Q: What does transition-state theory on HSE06-D3(BJ)//r²SCAN+rVV10 with a ωB97M-V cluster correction give for the etch step (*O)3SiF + HF(g) → (*O)2SiF2 + *OH (HF breaking the Si-O back bond; biaxially strained by +2%) on α-cristobalite SiO2(101) with 4.9 single silanols per nm² (1.70 nm² cell) (remark: r2SCAN+rVV10 missed its lab check on barriers; a higher saddle may lie on the way)?
A: The log10 of the reaction rate per free site in s⁻¹ from the gas phase at 1 Torr and 250 °C is -6.4, the log10 of the reaction rate per free site in s⁻¹ from the gas phase at 1 Torr and 600 °C is -2.8, the log10 of the elementary-step rate constant in s⁻¹ from the adsorbed state at T = 25 °C is -14.0, the log10 of the elementary-step rate constant in s⁻¹ from the adsorbed state at T = 250 °C is -2.6 and the log10 of the elementary-step rate constant in s⁻¹ from the adsorbed state at T = 600 °C is 3.5.